Computed values

Q: What does r²SCAN-L give for KBiSSe (space group Cm) (remark: doubtful: it includes the strain energy of another functional's geometry)?
A: The E_rel (reference: R3m ordering, 33% unlike pairs) is 4.448 meV atom⁻¹.

Q: What does r²SCAN give for KBiSTe (space group R3m) (R3m order with 50% unlike pairs)?
A: The E_rel (reference: R3m ordering, 33% unlike pairs) is 19.30 meV atom⁻¹.